Crystal; Symmetry; System; Method; Remark; Result
excess nitrogen atom in a-Ru70Ta30; -; ensemble average over cells, no zero-point contribution; RPBE on rescaled r2SCAN geometries; "not checked against measurements; the glass itself settled at a site, which makes this unsure; a most stable site has a host atom moved to another place, and a lower one may have been missed; for H in metallic glasses such barriers are mostly above the measured ones; a learned potential made the glass"; activation barrier for diffusion 1.57 eV
polar orthorhombic (Pca21) Hf0.5Zr0.5O2 with Ti on 12.5% of the cation sites; -; (001) film at -2% biaxial strain, one quasi-random Hf14Zr14Ti4O64 cell, single domain, axis 1 the long one and 3 along the polarization as counted from fluorite; r²SCAN; not checked against measurements; "elastic modulus C11 403 GPa; elastic modulus C22 396 GPa; elastic modulus C33 406 GPa; elastic modulus C23 140 GPa; elastic modulus C13 110 GPa; elastic modulus C12 167 GPa"
reaction Mo((CH3)3CN)2(N(CH3)2)2* → Mo((CH3)3CN)2(N(CH3)2)* + N(CH3)2* on Si-terminated tetragonal MoSi2(112) precovered with 4.8 H per nm²; -; lateral cell area: 1.65 nm²; optB88-vdW//rev-vdW-DF2; the same calculation in rev-vdW-DF2 missed its lab check on clean surfaces' barriers; "Ea from the adsorbed reactant 0.30 eV; saddle-point energy with respect to the gaseous reactant -2.68 eV; ΔETS relative to the clean surface (gas-phase reference for both) 0.27 eV"
Pt_W in a-W36Si14N50; -; averaged over sites; PBEsol on r2SCAN geometries; "not checked against measurements; a learned potential made the glass; other atoms move most in some hops; some hops don't start from their lowest state; only 2 sites gave a value; sites were chosen for an easy hop of the host's atom"; Em (hop into adjacent W vacancy) 1.19 eV
4H-SiC; P6_3mc; substitutional calcium on the silicon site, 4H polytype, charge -1, spin 1/2, on the quasi-cubic site of Si, about Cs symmetry, nucleus: C with 3 Si at 1.80 to 1.81 Å and 1 Ca at 2.23 Å, 3.76 Å from the atom with the most spin, mean of 2 alike; HSE06; -; "isotropic HFCC for ¹³C 3.06 MHz; b(¹³C) (where A∥ = a + 2b) 3.82 MHz; spin density integrated over the atom's Voronoi cell 0.036 electrons; PAW-sphere s spin population of the atom 0.001 electrons; PAW-sphere p spin population of the atom 0.020 electrons"
H/Ge(111) at a coverage of one H on every top-layer Ge atom; -; etch step (*Ge)3Ge(OH) + H2O(g) → (*Ge)2Ge(OH)2 + *GeH (H2O breaking the Ge-Ge back bond), 1.25 nm² slab model; RPBE//r2SCAN+rVV10; not checked against measurements; "ΔE_ads prior to reaction (< 0 when bound) -0.10 eV; product energy minus the sum of the isolated reactant energies 1.17 eV"
MgZnO2 (space group 26, Pmc2₁) with an Ge concentration of 6.6×10²⁰ cm⁻³ on Zn sites (3.12% of them); -; chemically ordered alloy, neutral supercell dopants, host r2SCAN lattice constants, m site symmetry, SOC neglected; LAK on r2SCAN geometries; "not checked against measurements; another form is close in energy, and other methods may prefer it"; "computed centre of gravity of the lowest impurity band in the gap above the valence-band edge 0.11 eV; computed bottom of the lowest-lying impurity band within the bandgap, relative to the VBM 0.04 eV; computed E_top − E_VBM of the lowest in-gap impurity band 0.16 eV; filling of the first impurity band in the gap 100 %; Ge weight of the lowest impurity band in the band gap 3 %; percentage of the lowest in-gap impurity band on the neighbors of Ge 15 %"
NiO(100) at zero adsorbate coverage; -; reaction NiCl2(py)* + pyridine(g) → NiCl2(py)2* (py = pyridine) at a top Ni atom (originally bonded to 5 O), A = 1.38 nm² per surface cell; r2SCAN+rVV10; not checked against measurements; reaction energy ΔE for taking up the ligand -0.71 eV